Calculated properties

Task: estimate the MACE-MPA-0 (machine-learned potential) result for monoclinic ZrSe2 [P2_1/c].
Answer: E_f -1.2 eV/atom

Q: What does PBE+D3 give for the (111) surface plane of cubic Mg3P2 [Pn-3m] (10.4 Å film)?
A: The electron affinity χ is 2.6 eV.

Task: estimate the HSE06 result for the (100) surface plane of orthorhombic InGaAs2 [Pmn2_1] (16.5 Å film).
Answer: electron affinity χ 3.9 eV

Task: estimate the PBEsol result for the (11-20) surface of InGa2Sb3 [P3m1] (6.6 Å film).
Answer: mean nearest-neighbour distance 2.677 Å, separation of the film's two opposite outermost atomic planes 5.225 Å and closest atom–atom distance 2.630 Å

Task: estimate the rVV10 result for a neutral sulfur monovacancy (next to 3 Cr) in hexagonal CrNbS4 [P-6m2] (24-atom cell) (remark: doubtful: the reference from which the result counts may be unsound).
Answer: mean outward NN displacement Δr around the defect 0.280 Å and maximum atomic displacement in the host lattice 1.372 Å

Task: estimate the r2SCAN result for a neutral tin-on-silicon antisite (site 2 of 2) in monoclinic SnGe3Si2N8 [Pm] (42-atom cell, from the pure elements).
Answer: E_f 3.9 eV

Task: estimate the PBEsol result for a neutral hafnium monovacancy in monoclinic HfO2 (24-atom cell, Hf-rich).
Answer: E_f 17.5 eV

Q: What does MACE-MPA-0+D3(BJ) (machine-learned potential) give for an atomically thin sheet of orthorhombic WMoSe4 [Pmmn] (2 layers)?
A: The cleaving energy is 0.5 J/m2.

Q: What does vdW-DF-cx give for a neutral Si vacancy (next to 2 Ge, 2 Si and 8 Ti) in Ti4Si3Ge [Fmmm] (32-atom cell)?
A: The density of states N(E) averaged over approximately EF ± 0.4 eV is 0.703 states/eV per atom.

Q: What does r2SCAN give for the (001) surface plane of wolframite NiWO4 (9.8 Å film)?
A: The IP is 6.9 eV.

Task: estimate the r2SCAN+rVV10 result for an atomically thin sheet of tetragonal GeO [P4/nmm] (1 layer).
Answer: conduction-band effective mass 0.40 m_0

Task: estimate the PBEsol result for the (11-20) surface plane of trigonal Si2CGe [P3m1] (3.4 Å film).
Answer: electron affinity χ 4.3 eV

Q: What does PBE+D3(BJ) give for monoclinic Ga3Se2S [Cm]?
A: The atomic volume is 24 A^3/atom.

Q: What does PBE+D3(BJ) give for an atomically thin sheet of monoclinic BiTaSe4 [P2/m] (1 layer)?
A: The E_f is -0.4 eV/atom.

Task: estimate the mBJ result for monoclinic Sn2GeZnO4 [Pm].
Answer: conduction-band effective mass 0.63 m_0

Task: estimate the PBE result for Mg5CdO6 [C2/m].
Answer: atomic volume 10 A^3/atom